| formula | space group | case | theory | result |
|---|---|---|---|---|
| CdTlF6 | #148 | - | HSE12s | calculated E_g 0.00 eV |
| HfCuPd3Zn | #160 | - | DFT-PBEsol | lowest zone-center optical phonon frequency (negative if imaginary) -80.91 cm^-1 |
| BaGeAs2O8 | #12 | - | DFT-PBEsol | ΔH_f -1.78 eV atom⁻¹ |
| ordered Ga0.75Al0.25As0.5Sb0.5 | #156 | - | optPBE-vdW | cell volume per atom 27.1 A^3/atom |
| Y4AsP2Se | #10 | -0.75% (001) biaxial strain | DFT-r2SCAN | cell volume per atom 23.3 A^3/atom |
| Ag2B | #71 | - | r²SCAN-L | D(E) averaged from about 0.4 eV below to about 0.4 eV above E_F 0.435 states/eV per atom |
| Pd3Au3Cu3In2Sn | #2 | - | DFT-PBEsol | longitudinal sound speed in the polycrystalline material 3.919 km/s; isotropic aggregate V_S 1.590 km/s; Debye temperature from elastic constants 213.8 K |
| Ir4Cd4AlB | #12 | - | DFT-r2SCAN | ΔH_f -0.21 eV atom⁻¹ |